Simulation summary

crystal & symmetry & system & method & remark & substitutional energy [eV] \\
\hline
trigonal Te & - & substitutional I impurity, biaxial ε_∥ = +1.2% on (0001), doping level 1/27 & PBE & doubtful: it includes the strain energy of another functional's geometry & 0.16 \\
GeSi7 & R3 & As substituting for Si (site 1 of 3), under -1.5% of biaxial strain in the (0001) plane ({111} on the underlying cubic axes), 1 in 28 & PBEsol & - & 0.15 \\
CsCl-type CsBr & Pm-3m & Te substituting for Br, 1 in 16 & MACE-MPA-0 (machine-learned potential) & - & 2.82 \\
Cs2P3 & Fmmm & K substituting for Cs (10-fold site), 1 in 12 & PET-MAD-S 1.6 (machine-learned potential) & - & 0.17 \\
SnSi2C3 & Imm2, #44 & substitutional N on the C site (4-fold site), 1 out of 15 & LDA & doubtful: it includes the strain energy of another functional's geometry & -1.40 \\
HfSnO4 & Cmmm, #65 & substitutional In on the Hf site, -0.8% biaxial strain in the (010) plane ({110} in the parent tetragonal cell), 1/4 doping & PBE & doubtful: it includes the strain energy of another functional's geometry & 7.79 \\
Li2Pd4ZnSn & R-3m & In substituting for Zn, 1 in 4 & PBEsol & - & -0.21 \\
NaInS2 & R-3m, #166 & substitutional Se on the S site, 1 out of 14 & PBE & doubtful: it includes the strain energy of another functional's geometry & 0.21 \\
CsCl-type RuSi & Pm-3m, #221 & substitutional P on the Si site, 1 out of 16 & PBEsol & - & 0.90 \\
Mo3CrN4 & P-6m2, #187 & substitutional O on the N site (next to 6 Mo), 1 out of 16 & PBEsol & doubtful: it includes the strain energy of another functional's geometry & -0.40 \\
WMoS2Te2 & P3m1, #156 & substitutional Ta on the W site, 1 out of 4 & PET-MAD-S 1.6 (machine-learned potential) & doubtful: it includes the strain energy of another functional's geometry & -1.31 \\
InPbTe2 & R-3m, #166 & substitutional Sn on the In site, 1 out of 7 & PBE & - & -0.05 \\